trigonal cesium tellurite in P3̄ | DFT (r2SCAN) | cell volume per atom 26.6 A^3/atom
monoclinic CuMn₂F₆ in P2 | r²SCAN+U | cell volume per atom 12.4 A^3/atom